Computed values

r²SCAN gives V4InC2P (P-6m2) a nearest neighbours (V–C) of 2.01 Å, a nearest neighbours (V–P) of 2.39 Å and a nearest neighbours (V–In) of 2.92 Å.